Calculated properties

| Crystal | System | Theory | Remark | Result |
|---|---|---|---|---|
| reaction AlCpI2* → AlCpI* + I* on Al-terminated NiAl(100) | - | harmonic transition-state theory on optB88-vdW//rev-vdW-DF2 | the same calculation in rev-vdW-DF2 missed its lab check on barriers; an adsorbate's ring lies on the surface, and has nearly left its metal | log10 of the forward rate constant in s⁻¹ (200 °C) 11.4; log10 of the forward rate constant in s⁻¹ (300 °C) 11.6; log10 of the forward rate constant in s⁻¹ (400 °C) 11.7; log10 of the backward rate constant in s⁻¹ (300 °C, per site at unit coverages) 8.2 |
| Al(CH3)3* + ZrF4* → Al(CH3)3F* + ZrF3* on the Al-terminated D023 ZrAl3(110) surface | - | harmonic transition-state theory on optB88-vdW//rev-vdW-DF2 | the same calculation in rev-vdW-DF2 missed its lab check on barriers; the barrier may be too low, as DFT didn't follow the whole path | log10 of the forward rate constant in s⁻¹ (200 °C, per site at unit coverages) -1.4; log10 of the forward rate constant in s⁻¹ (300 °C, per site at unit coverages) 1.3; log10 of the forward rate constant in s⁻¹ (400 °C, per site at unit coverages) 3.1; log10 of the backward rate constant in s⁻¹ (300 °C, per site at unit coverages) 7.3 |
| the reaction CHC(CF3)O* → CC(CF3)O* + H* on Ir(100) | - | harmonic transition-state theory on optB88-vdW//rev-vdW-DF2 | the same calculation in rev-vdW-DF2 missed its lab check on barriers | log10 of the forward rate constant in s⁻¹ (200 °C) 3.9; log10 of the forward rate constant in s⁻¹ (300 °C) 5.5; log10 of the forward rate constant in s⁻¹ (400 °C) 6.7; log10 of the backward rate constant in s⁻¹ (300 °C, per site at unit coverages) 6.7 |
| dissociation of adsorbed RuCl4 into adsorbed RuCl3 and Cl on CO-precovered Ru(0001) (7.9 CO per nm²) | cell cross-section 1.02 nm^2 | harmonic transition-state theory on r2SCAN+rVV10//rev-vdW-DF2 | the same calculation in rev-vdW-DF2 missed its lab check on clean surfaces' barriers; may be too fast, as any rise to the separated fragments isn't counted; may be bound too weakly, as this method favours another spin | log10 of the forward rate constant in s⁻¹ (200 °C) 8.6; log10 of the forward rate constant in s⁻¹ (300 °C) 9.4; log10 of the forward rate constant in s⁻¹ (400 °C) 10.0; log10 of the reaction probability per collision from the gas (300 °C, if the layer doesn't block it) 0.0 |
| reaction Rh(cyclo[CCHCHCHCH])(C2H4)2* → Rh(C2H4)2* + cyclo[CCHCHCHCH]* on Si-terminated MnP-type RhSi(011) (axes b < a < c) | - | harmonic transition-state theory on r2SCAN+rVV10//rev-vdW-DF2 | the same calculation in rev-vdW-DF2 missed its lab check on barriers; an adsorbate's ring lies on the surface, and has nearly left its metal; the saddle has no imaginary mode on a rigid slab; the barrier may be too low, as DFT didn't follow the whole path | log10 of the forward rate constant in s⁻¹ (200 °C) 2.3; log10 of the forward rate constant in s⁻¹ (300 °C) 4.0; log10 of the forward rate constant in s⁻¹ (400 °C) 5.3 |
| surface step Co(CH2CHCH2)(CO)3(ads) → Co(CO)3(ads) + CH2CHCH2(ads) on Co/Si-terminated CoSi(100) with a preadsorbed Cl coverage of 6.4 nm⁻² | cell cross-section 1.56 nm^2 | harmonic transition-state theory on rev-vdW-DF2 | this method missed its lab check on clean surfaces' barriers; the surface itself rearranges; the layer rearranges into a higher form than its reference, and a lower one may exist; only an estimate, as no saddle converged; may be too fast, as any rise to the separated fragments isn't counted | log10 of the forward rate constant in s⁻¹ (200 °C) -4.0; log10 of the forward rate constant in s⁻¹ (300 °C) -0.8; log10 of the forward rate constant in s⁻¹ (400 °C) 1.4; log10 of the reaction probability per collision from the gas (300 °C, if the layer doesn't block it) -17.1 |
| dissociation of adsorbed H2 into 2 adsorbed H on Al/Ir-terminated IrAl(110) precovered with H at 11.7 atoms/nm² | cell cross-section 1.02 nm^2 | harmonic transition-state theory on optB88-vdW//rev-vdW-DF2 | the same calculation in rev-vdW-DF2 missed its lab check on clean surfaces' barriers | log10 of the forward rate constant in s⁻¹ (200 °C) -1.2; log10 of the forward rate constant in s⁻¹ (300 °C) 0.6; log10 of the forward rate constant in s⁻¹ (400 °C) 1.9; log10 of the backward rate constant in s⁻¹ (300 °C, per site at unit coverages) -2.3; log10 of the reaction probability per collision from the gas (300 °C, if the layer doesn't block it) -10.9 |
| elementary step Hf(NH3)F2* → HfF2* + NH3* on HfN(100) with mixed Hf/N termination | - | harmonic transition-state theory on rev-vdW-DF2 | this method missed its lab check on barriers | log10 of the forward rate constant in s⁻¹ (200 °C) 3.3; log10 of the forward rate constant in s⁻¹ (300 °C) 4.9; log10 of the forward rate constant in s⁻¹ (400 °C) 6.1; log10 of the backward rate constant in s⁻¹ (300 °C, per site at unit coverages) 5.8 |
| cyclo[CH2CH2CH2CH2CHCH]* → cyclo[CH2CH2CH2CHCHCH]* + H* step on C54-TiSi2(131) (Si/Ti termination, axes a < b < c) | - | harmonic transition-state theory on optB88-vdW//rev-vdW-DF2 | the same calculation in rev-vdW-DF2 missed its lab check on barriers | log10 of the forward rate constant in s⁻¹ (200 °C) 10.1; log10 of the forward rate constant in s⁻¹ (300 °C) 10.7; log10 of the forward rate constant in s⁻¹ (400 °C) 11.1; log10 of the backward rate constant in s⁻¹ (300 °C, per site at unit coverages) 9.6; log10 of the reaction probability per collision from the gas (300 °C) 0.0 |
| Si(CH3)3(OH)* fragmentation step giving Si(CH3)2(OH)* + CH3* on an W(110) slab | - | harmonic transition-state theory on optB88-vdW//rev-vdW-DF2 | the same calculation in rev-vdW-DF2 missed its lab check on barriers | log10 of the forward rate constant in s⁻¹ (200 °C) 2.2; log10 of the forward rate constant in s⁻¹ (300 °C) 3.8; log10 of the forward rate constant in s⁻¹ (400 °C) 5.0; log10 of the backward rate constant in s⁻¹ (300 °C, per site at unit coverages) -1.9; log10 of the reaction probability per collision from the gas (300 °C) -3.6 |
| elementary step CHCO* → CH* + CO* on RuAl(110) with mixed Al/Ru termination | - | harmonic transition-state theory on RPBE//rev-vdW-DF2 | - | log10 of the forward rate constant in s⁻¹ (200 °C) 11.8; log10 of the forward rate constant in s⁻¹ (300 °C) 12.2; log10 of the forward rate constant in s⁻¹ (400 °C) 12.4; log10 of the backward rate constant in s⁻¹ (300 °C, per site at unit coverages) -2.6 |
| Pt(CH3)2(CO)* fragmentation step giving Pt(CH3)(CO)* + CH3* on an Pt(111) slab | - | harmonic transition-state theory on r2SCAN+rVV10//rev-vdW-DF2 | the same calculation in rev-vdW-DF2 missed its lab check on barriers | log10 of the forward rate constant in s⁻¹ (200 °C) 7.9; log10 of the forward rate constant in s⁻¹ (300 °C) 8.7; log10 of the forward rate constant in s⁻¹ (400 °C) 9.3; log10 of the backward rate constant in s⁻¹ (300 °C, per site at unit coverages) 4.7 |
| SiBrI3* → SiI3* + Br* on the Si-terminated (10-11) surface of hexagonal MoSi2 | - | harmonic transition-state theory on rev-vdW-DF2 | this method missed its lab check on barriers | log10 of the forward rate constant in s⁻¹ (200 °C) 5.6; log10 of the forward rate constant in s⁻¹ (300 °C) 6.8; log10 of the forward rate constant in s⁻¹ (400 °C) 7.7; log10 of the reaction probability per collision from the gas (300 °C) -4.8 |
| decomposition of N2O* to NO* + N* over Rh(111) in the presence of coadsorbed cyclopentadienyl (Cp) at 1.9 nm⁻² | cell cross-section 1.57 nm^2 | harmonic transition-state theory on rev-vdW-DF2 | this method missed its lab check on clean surfaces' barriers | log10 of the forward rate constant in s⁻¹ (200 °C) 9.5; log10 of the forward rate constant in s⁻¹ (300 °C) 10.2; log10 of the forward rate constant in s⁻¹ (400 °C) 10.6; log10 of the backward rate constant in s⁻¹ (300 °C, per site at unit coverages) -5.4; log10 of the reaction probability per collision from the gas (300 °C, if the layer doesn't block it) -0.1 |
| reaction Ti(CH3)2Cp2* + H* → Ti(CH3)Cp2* + CH4* on N/Ti-terminated TiN(100) | - | harmonic transition-state theory on rev-vdW-DF2 | this method missed its lab check on barriers | log10 of the forward rate constant in s⁻¹ (200 °C, per site at unit coverages) 3.2; log10 of the forward rate constant in s⁻¹ (300 °C, per site at unit coverages) 4.8; log10 of the forward rate constant in s⁻¹ (400 °C, per site at unit coverages) 6.0; log10 of the backward rate constant in s⁻¹ (300 °C, per site at unit coverages) -8.9 |
| Mo(CO)2(NO)* fragmentation step giving Mo(CO)2* + NO* on an Mo(110) slab | - | harmonic transition-state theory on RPBE//rev-vdW-DF2 | the barrier may be far too high, as the path may not begin at the reactant's lowest pose; no saddle, as the path falls straight to the products | log10 of the forward rate constant in s⁻¹ (200 °C) 4.9; log10 of the forward rate constant in s⁻¹ (300 °C) 6.2; log10 of the forward rate constant in s⁻¹ (400 °C) 7.1; log10 of the backward rate constant in s⁻¹ (300 °C, per site at unit coverages) 6.5 |
| OH_ads → H_ads + O_ads on CoSi2(110), Co/Si-terminated | - | harmonic transition-state theory on optB88-vdW//rev-vdW-DF2 | the same calculation in rev-vdW-DF2 missed its lab check on barriers | log10 of the forward rate constant in s⁻¹ (200 °C) 5.2; log10 of the forward rate constant in s⁻¹ (300 °C) 6.5; log10 of the forward rate constant in s⁻¹ (400 °C) 7.5; log10 of the backward rate constant in s⁻¹ (300 °C, per site at unit coverages) 1.0 |
| CH3CH2CH3(a) → CH3CHCH3(a) + H(a) on the Al-terminated (10-11) face of Ni2Al3 | - | harmonic transition-state theory on rev-vdW-DF2 | this method missed its lab check on barriers | log10 of the forward rate constant in s⁻¹ (200 °C) 2.4; log10 of the forward rate constant in s⁻¹ (300 °C) 4.1; log10 of the forward rate constant in s⁻¹ (400 °C) 5.2; log10 of the backward rate constant in s⁻¹ (300 °C, per site at unit coverages) 0.6; log10 of the reaction probability per collision from the gas (300 °C) -8.3 |
| the reaction Al(CH3)2Cl2* → Al(CH3)2Cl* + Cl* on Al/Cu-terminated η2-CuAl(001) (axes b < c < a) | - | harmonic transition-state theory on rev-vdW-DF2 | this method missed its lab check on barriers; no saddle, as the path falls straight to the products | log10 of the forward rate constant in s⁻¹ (200 °C) 12.7; log10 of the forward rate constant in s⁻¹ (300 °C) 12.6; log10 of the forward rate constant in s⁻¹ (400 °C) 12.5; log10 of the backward rate constant in s⁻¹ (300 °C, per site at unit coverages) 11.3 |
| the reaction AlCl3* → AlCl2* + Cl* on Ni(111) | - | harmonic transition-state theory on RPBE//rev-vdW-DF2 | it probably has a faster way to split; DFT didn't follow the whole path | log10 of the forward rate constant in s⁻¹ (200 °C) 11.8; log10 of the forward rate constant in s⁻¹ (300 °C) 11.9; log10 of the forward rate constant in s⁻¹ (400 °C) 11.9; log10 of the backward rate constant in s⁻¹ (300 °C, per site at unit coverages) 10.4; log10 of the reaction probability per collision from the gas (300 °C) 0.0 |
| reaction Si2Cl6* → 2 SiCl3* on Si-terminated PtSi(011) (axes b < a < c) precovered with 5.7 Cl per nm² | cell cross-section 1.58 nm^2 | harmonic transition-state theory on rev-vdW-DF2 | this method missed its lab check on clean surfaces' barriers; the surface itself rearranges; the layer rearranges into a higher form than its reference, and a lower one may exist; a lower path, on which other bonds change too, may exist; may be too fast, as any rise to the separated fragments isn't counted | log10 of the forward rate constant in s⁻¹ (200 °C) -27.5; log10 of the forward rate constant in s⁻¹ (300 °C) -20.7; log10 of the forward rate constant in s⁻¹ (400 °C) -15.9 |
| SiH(CH3)3* fragmentation step giving SiH(CH3)2* + CH3* on an Cu(111) slab | - | harmonic transition-state theory on rev-vdW-DF2 | this method missed its lab check on barriers; a lower path, on which other bonds change too, may exist; only an estimate, as no saddle converged | log10 of the forward rate constant in s⁻¹ (200 °C) -0.5; log10 of the forward rate constant in s⁻¹ (300 °C) 1.5; log10 of the forward rate constant in s⁻¹ (400 °C) 3.0; log10 of the backward rate constant in s⁻¹ (300 °C, per site at unit coverages) 6.7; log10 of the reaction probability per collision from the gas (300 °C) -9.4 |
| the reaction SiCl2N(CH3)2* → SiClN(CH3)2* + Cl* on Si/Ti-terminated Ti5Si3(0001) | - | harmonic transition-state theory on r2SCAN+rVV10//rev-vdW-DF2 | the same calculation in rev-vdW-DF2 missed its lab check on barriers; run without spin, with rev-vdW-DF2's change with spin added; the program warned about an electronic state; the barrier may be too low, as DFT didn't follow the whole path | log10 of the forward rate constant in s⁻¹ (200 °C) 2.7; log10 of the forward rate constant in s⁻¹ (300 °C) 4.5; log10 of the forward rate constant in s⁻¹ (400 °C) 5.8; log10 of the backward rate constant in s⁻¹ (300 °C, per site at unit coverages) -6.9 |
| the reaction Ta(NH2)I4* + H* → Ta(NH2)I3* + HI* on N-terminated ε-TaN(10-11) | - | harmonic transition-state theory on optB88-vdW//rev-vdW-DF2 | the same calculation in rev-vdW-DF2 missed its lab check on barriers; the barrier may be far too high, as the path may not begin at the reactant's lowest pose; no saddle, and the path may rise further | log10 of the forward rate constant in s⁻¹ (200 °C, per site at unit coverages) -11.1; log10 of the forward rate constant in s⁻¹ (300 °C, per site at unit coverages) -6.9; log10 of the forward rate constant in s⁻¹ (400 °C, per site at unit coverages) -4.0; log10 of the backward rate constant in s⁻¹ (300 °C, per site at unit coverages) 3.3 |
| the reaction Mo(Cp)* + H* → Mo* + CpH* on Si-terminated Mo5Si3(110) | - | harmonic transition-state theory on r2SCAN+rVV10//rev-vdW-DF2 | the same calculation in rev-vdW-DF2 missed its lab check on barriers | log10 of the forward rate constant in s⁻¹ (200 °C, per site at unit coverages) -29.2; log10 of the forward rate constant in s⁻¹ (300 °C, per site at unit coverages) -21.9; log10 of the forward rate constant in s⁻¹ (400 °C, per site at unit coverages) -16.7; log10 of the backward rate constant in s⁻¹ (300 °C, per site at unit coverages) 0.2 |
| Si2H6(a) → SiH3SiH2(a) + H(a) on Si-terminated t-WSi2(112) predosed to a coverage of 8.0 Cl atoms/nm² | cell cross-section 1.24 nm^2 | harmonic transition-state theory on optB88-vdW//rev-vdW-DF2 | the same calculation in rev-vdW-DF2 missed its lab check on clean surfaces' barriers; the surface itself rearranges; the layer has a lower arrangement that the search missed; the saddle has no imaginary mode on a rigid slab; may include a further rebuilding of the surface | log10 of the forward rate constant in s⁻¹ (200 °C) 1.1; log10 of the forward rate constant in s⁻¹ (300 °C) 2.7; log10 of the forward rate constant in s⁻¹ (400 °C) 3.8 |
| CH3C(O)CHC(CH2)O* → CH3CCHC(CH2)O* + O* step on a θ-CuAl2(101) slab with mixed Al/Cu termination | - | harmonic transition-state theory on r2SCAN+rVV10//rev-vdW-DF2 | the same calculation in rev-vdW-DF2 missed its lab check on barriers | log10 of the forward rate constant in s⁻¹ (200 °C) 8.0; log10 of the forward rate constant in s⁻¹ (300 °C) 8.8; log10 of the forward rate constant in s⁻¹ (400 °C) 9.4; log10 of the backward rate constant in s⁻¹ (300 °C, per site at unit coverages) 0.1 |
| MoO(NH2)Cl3* + H* → MoO(NH2)Cl2* + HCl* on the Mo/N-terminated β-Mo2N(001) surface | - | harmonic transition-state theory on optB88-vdW//rev-vdW-DF2 | the same calculation in rev-vdW-DF2 missed its lab check on barriers; a much lower path may exist; the path's real top is probably higher; only an estimate, as no saddle converged | log10 of the forward rate constant in s⁻¹ (200 °C, per site at unit coverages) -33.2; log10 of the forward rate constant in s⁻¹ (300 °C, per site at unit coverages) -25.1; log10 of the forward rate constant in s⁻¹ (400 °C, per site at unit coverages) -19.3; log10 of the backward rate constant in s⁻¹ (300 °C, per site at unit coverages) -16.2 |
| the reaction Ni(CH2CHCH2)(Cp)* + H* → Ni(CH2CHCH2)* + CpH* on Ni/Si-terminated NiSi(010) (axes b < a < c) | - | harmonic transition-state theory on rev-vdW-DF2 | this method missed its lab check on barriers; the saddle is only one stage's, and another may be higher; DFT didn't follow the whole path | log10 of the forward rate constant in s⁻¹ (200 °C, per site at unit coverages) 1.0; log10 of the forward rate constant in s⁻¹ (300 °C, per site at unit coverages) 3.1; log10 of the forward rate constant in s⁻¹ (400 °C, per site at unit coverages) 4.6; log10 of the backward rate constant in s⁻¹ (300 °C, per site at unit coverages) -10.9 |
| Ta(CH3)3Cl2* → Ta(CH2)(CH3)2Cl2* + H* over Si-terminated TaSi2(10-12) in the presence of 6.5 CH3 per nm² | cell cross-section 1.53 nm^2 | harmonic transition-state theory on optB88-vdW//rev-vdW-DF2 | the same calculation in rev-vdW-DF2 missed its lab check on clean surfaces' barriers; the surface itself rearranges; the layer rearranges into a higher form than its reference, and a lower one may exist; a lower path, on which other bonds change too, may exist; may be too fast, as any rise to the separated fragments isn't counted | log10 of the forward rate constant in s⁻¹ (200 °C) -10.4; log10 of the forward rate constant in s⁻¹ (300 °C) -7.2; log10 of the forward rate constant in s⁻¹ (400 °C) -5.0; log10 of the reaction probability per collision from the gas (300 °C, if the layer doesn't block it) -19.1 |
| SiH3N(CH3)2* → SiH2N(CH3)2* + H* on O-precovered, Si-terminated Mo3Si(110) (16.3 O/nm²) | cell cross-section 1.35 nm^2 | harmonic transition-state theory on RPBE//rev-vdW-DF2 | the surface itself rearranges; the layer rearranges into a lower form than its reference; it may split as it lands; counts from the reactant's rearranged layer; the top may be too high, as its layer is in a higher form than the reactant's; the search may have missed a lower arrangement of the layer; may include a further rebuilding of the surface; may be too fast, as any rise to the separated fragments isn't counted | log10 of the forward rate constant in s⁻¹ (200 °C) -1.2; log10 of the forward rate constant in s⁻¹ (300 °C) 1.3; log10 of the forward rate constant in s⁻¹ (400 °C) 3.1 |